First-principles data

Q: What does RPBE give for aluminum nitride (space group F-43m, cubic) (in shear on (111) along [-1-12], other stresses relaxed) (remark: the same calculation in r2SCAN missed its lab check; in r2SCAN an instability sets in before the peak)?
A: The ideal shear strength τ_max (first peak of true stress vs. strain) is 32.7 GPa.

Task: estimate the r2SCAN+rVV10 result for the 180° domain wall on (010) in polar orthorhombic (Pca21) HfO2 (with the tetragonal pattern kept and the polar layers in register, strained across the polar axis by 0% along a and +1.5% along b) (remark: not checked against measurements).
Answer: domain-wall energy 380.2 mJ/m², barrier for the whole wall to move one step, with oxygen staying in its cation tetrahedron 81.5 mJ/m², intrinsic coercive field for rigid wall motion at 0 K, with O atoms staying within their cation tetrahedra 5.2 MV/cm, polarization step across the wall, oxygen staying in its cation tetrahedron 103.8 μC cm⁻² and excess length normal to the domain wall 8 pm

Q: What does PBEsol ΔSCF on r2SCAN+rVV10 geometries give for a surface Ru atom (bonded to 6 Al and 4 Ru, and to 2 C of the adsorbate; 0.2 Å above the adsorbate-free surface's top heavy atom; one of 2 alike) beside intact adsorbed phenol on clean RuAl(110) slab (coverage 1.00 per nm²) (remark: its lab check passed, but had no case like this; its calibration, in a metal, may not carry over)?
A: The binding energy of the Ru 3d5/2 photoemission line (zero at the Fermi level, calibrated using one measured line) is 278.89 eV.

Q: What does PBEsol on HSE06 geometries give for the Te-vacancy pair (Te(Si)–V(Si)) in silicon (charge 0, spin 1, about C3v symmetry, nucleus: Si with 4 Si at 2.36 Å, 3.95 Å from the atom with the most spin, mean of 3 alike) (remark: the ground state is unsure; the isotropic part lacks core polarization)?
A: The ²⁹Si isotropic hf coupling (A_xx + A_yy + A_zz)/3 is -8.86 MHz and the A_dip(²⁹Si) (A∥ = A_iso + 2A_dip) is -1.47 MHz.

Q: What does r2SCAN+rVV10 on rescaled PBEsol geometries give for atomic Br_ads on the (111) face of copper (space group Fm-3m, cubic) (unreconstructed, with the A step (close-packed, with a square microfacet), on the vicinal (557) surface with terraces 12.4 Å wide, one Br per 7.6 Å of step, with Br at the step, in an hcp hollow, bonded to 2 Cu of the step's edge and 1 Cu of the terrace) (remark: not checked against measurements)?
A: The energy relative to the most stable terrace site is -0.26 eV.

Q: What does dielectric-dependent r2SCAN hybrid on r2SCAN geometries give for Si-site Al at the 30° C-core Shockley partial in silicon carbide (space group F-43m, cubic) (Burgers vector 1/6⟨112⟩, line along ⟨110⟩, glide plane (111), core structure: glide set, with its core atoms paired along the line, one defect per 12.3 Å of line) (remark: the same calculation in r2SCAN missed its lab check in Si)?
A: The dislocation binding energy of the defect with charge -1, positive if attractive is 0.43 eV.

Q: What does HSE06 ΔSCF on r2SCAN geometries give for the La-vacancy pair (La(Zr)–V(O)) in zircon (ZrSiO4) (charge +1, atom: Zr with 7 O at 2.05 to 2.41 Å, 2.5 Å from the defect) (remark: such values missed their lab check, which had only other elements)?
A: The Zr 3d core-level shift relative to the perfect crystal is 0.51 eV.

Task: estimate the DD-r2SCAN + one-dimensional multiphonon theory with HSE06 coupling result for an Au dopant on a Ti site (Au(Ti)) in tetragonal strontium titanate (net spin 0 μB at charge +1 and 1 μB at charge 0) (remark: one charge is never the lowest (negative U); the carrier changes its orbital on the way; depends on the cell's size; may include a distortion of the host itself; such values missed their lab check badly, and real capture can be far faster).
Answer: hole capture cross section by direct multiphonon emission at room temperature for the defect in charge state 0 1.6e-17 cm²

Task: estimate the HSE06 result for Hf on Si's site next to interstitial O in beta-Si3N4 (space group P63/m) (net spin 1 μB at charge -1 and 0 μB at charge -2, in a metastable form at charge -2) (remark: one charge is never the lowest (negative U); such barriers missed their lab check, and real ones can be far lower).
Answer: classical electron-capture energy barrier from the crossing of the configuration-coordinate curves, initial charge -1 0.51 eV, Marcus activation energy for electron capture by the defect in charge state -1 0.79 eV and hole capture barrier from Marcus theory (initial charge state -2) 0.16 eV

Task: estimate the LAK ΔSCF on r2SCAN geometries result for a metal with a share of the trapped electrons at interstitial H (charge -1; with two electrons trapped on metals) in amorphous 3:2:1 indium-gallium-zinc oxide (remark: not checked against measurements; a learned potential made the glass; most sites may ionize in a larger cell; some sites aren't minima in HSE06; some sites include a lasting rearrangement of the glass; most sites are probably less stable than at charge +1).
Answer: Ga 2p binding energy shift scatter (1σ, 5 sites where the selected atom is Ga) 0.38 eV

Task: estimate the r²SCAN result for Cd-doped 4H-SiC (P6₃mc, 1.56% of C sites substituted, 7.6×10²⁰ cm⁻³) (periodic array of neutral dopants, site beside 4 Si (hexagonal), at the undoped r2SCAN lattice, site symmetry 3m) (remark: not checked against measurements).
Answer: average first-shell distance around cadmium 2.276 Å, distance from Cd to its closest neighboring atom 2.252 Å, length of the longest bond between cadmium and its nearest neighbours 2.284 Å, Cd off-center displacement 0.08 Å, total magnetization per dopant atom 2 μB and mean undoped-host bond length at the substitution site 1.886 Å

Q: What does HSE06-D3(BJ)//r2SCAN+rVV10 give for the reaction Al(CF3COO)* + F* + CF3COOH(g) → Al(CF3COO)2* + HF(g) at the added Al atom (originally bonded to 5 F) on α-AlF3(01-12) with a single AlF3 ad-unit (1.92 nm² cell) (remark: not checked against measurements; a state may be metastable)?
A: The reaction energy of the ligand's uptake is -0.73 eV.

Q: What does r2SCAN-D4/SMD//B3LYP-D4 with 12 explicit outer waters give for the aqueous equilibrium [Sb(HO2)(OH)5]⁻ ⇌ [Sb(O2)(OH)5]²⁻ + H⁺ (ligand, in any protonation state: peroxide) (remark: the same calculation in ωB97M-V/SMD missed its lab check; the method's mean absolute error on like measurements is 2.6 log units)?
A: The −log K_a at 25 °C is 11.2.

Q: What does r2SCAN+rVV10 with HSE06 band edges give for a Mo dopant on a Zn site (Mo(Zn)) in MgZnSe2 (space group P-4m2, tetragonal) (an ordered alloy, with the pure elements as reservoirs) (remark: not checked against measurements)?
A: The energy of defect formation with the Fermi level at the gap centre is 3.03 eV and the most stable charge state with the Fermi level at midgap is 1 e.

Task: estimate the r²SCAN result for an O atom (bonded to 4 In; 3.72 Å from the defect) at an O vacancy (charge +2; the missing O was bonded to 1 In, 1 Ga and 1 Zn; nearest metals Zn at 1.8 Å, Ga at 2.0 Å, In at 2.6 Å, In at 3.3 Å and In at 3.4 Å) in amorphous In-Ga-Zn oxide (In:Ga:Zn = 3:1:2) (remark: not checked against measurements; a learned potential made the glass; the structure isn't a minimum in HSE06; without the cell's charged background, about 0.2 eV higher per unit of positive charge; with the core hole its sign may differ).
Answer: ΔE_B(O 1s, initial state) with respect to the pristine-film O average 0.16 eV and initial-state ΔBE(O 1s) vs. the same atom without the defect 0.23 eV

Task: estimate the HISS result for the N_C–H complex near the interface between SiO2 and the polar faces of 4H-SiC (3.9 Å into the 4H-SiC from interface 1, the Si face, (0001), of 4H-SiC against SiO2) (remark: one site in one model; a metastable level in HSE06; the passivant doesn't stay bonded at the defect; its depth differs with its charge; the same calculation in HSE06 missed its lab check).
Answer: +2/+1 CTL referenced to the 4H-SiC VBM 2.02 eV

Q: What does binary-encounter-Bethe (BEB) theory on G0W0 levels//ωB97X-D3(BJ) give for gaseous CuF(NH2) (name: amidofluorocopper) (remark: not checked against measurements)?
A: The total ionization cross section at an incident electron energy of 100 eV is 7.30 Å², the total ionization cross section at an incident electron energy of 200 eV is 6.85 Å², the total ionization cross section at an incident electron energy of 500 eV is 4.77 Å² and the total ionization cross section at an incident electron energy of 1000 eV is 3.13 Å².

Q: What does DD-PBE0 on HSE06 geometries give for a Ba dopant on a Zr site (Ba(Zr)) in monoclinic zirconia (charge -1, spin 1/2, about C1 symmetry, nucleus: Zr with 7 O at 2.01 to 2.74 Å, 2.74 Å from the atom with the most spin) (remark: this charge is never the stable one)?
A: The ⁹¹Zr nuclear quadrupole coupling constant (NQCC) is 30.4 MHz and the Voronoi spin population of the atom is -0.011 electrons.

Task: estimate the r²SCAN result for vacancy-mediated migration of Ga in iridium monosilicide (space group Pnma, orthorhombic) (on Si's site, paired with a vacancy of Si, axes b < a < c) (remark: this method missed its lab check).
Answer: activation energy of diffusion at a fixed vacancy concentration 1.02 eV

Q: What does RPBE ΔSCF on r2SCAN+rVV10 geometries give for a surface Co atom (bonded to 9 Co, and to 2 C and Ru of the adsorbate; 0.1 Å above the adsorbate-free surface's top heavy atom) beside intact adsorbed tricarbonyl(1,3-cyclohexadiene)ruthenium on adsorbate-free Co (0001) facet (coverage 1.19 per nm²) (remark: its lab check passed, but had no case like this; its calibration, in a metal, may not carry over; about the mean of a spin-split line)?
A: The binding energy of the Co 2p3/2 photoemission line (zero at the Fermi level, calibrated using one measured line) is 778.27 eV.

Task: estimate the rev-vdW-DF2//r2SCAN+rVV10 result for the etch step (*O)2Si(OH)2 + HF(g) + NH3(g) → (*O)2SiF(OH) + H2O(g) + NH3(g) (HF replacing OH, with NH3 as the proton's relay) on α-quartz SiO2(0001) with 9.7 geminal OH groups per nm² (1.44 nm² cell) (remark: r2SCAN+rVV10 missed its lab check on barriers; a barrierless path may exist; a higher saddle may lie on the way; the saddle covers only a later part of the step; the saddle may be that of another motion).
Answer: activation energy from the adsorbed state 0.87 eV, E_TS relative to the separated reactants -0.48 eV and max_(i<j) (E_j − E_i) along the reaction path, including desorption 1.28 eV

Task: estimate the LAK on r2SCAN geometries result for an O atom (bonded to 3 In; 2.90 Å from the defect) at an O vacancy with one H 2.8 Å away (charge -1; as H on metal; the missing O was bonded to 3 In; the metals nearest to the vacant site are In at 1.9 Å, In at 2.0 Å, In at 2.5 Å, In at 3.1 Å and In at 3.2 Å) in amorphous 4:2:3 indium-gallium-zinc oxide (remark: such values missed their lab check; a learned potential made the glass; metals trap two of the electrons, and in HSE06 such forms are almost never as stable as charge +1).
Answer: oxygen-17 quadrupolar coupling C_Q 4.75 MHz

Task: estimate the PBEsol on HSE06 geometries result for a Ni dopant on an Al site (Ni(Al)) in sapphire (alumina) (charge 0, spin 1/2, about C1 symmetry).
Answer: N↑ − N↓ summed over all Al atoms 0.01 electrons, N↑ − N↓ summed over all Ni atoms 0.73 electrons and N↑ − N↓ summed over all O atoms 0.27 electrons

Q: What does rev-vdW-DF2 give for the step MoOCl3* + Zn* → MoOCl2* + ZnCl* on Mo(110) with a preadsorbed Zn coverage of 14.3 nm⁻² (1.12 nm² cell) (remark: this method missed its lab check on clean surfaces' barriers; the clean surface's value is doubtful; the top lies below the separated reactants or products)?
A: The TS energy shift, covered minus clean surface, gas-referenced is 3.60 eV.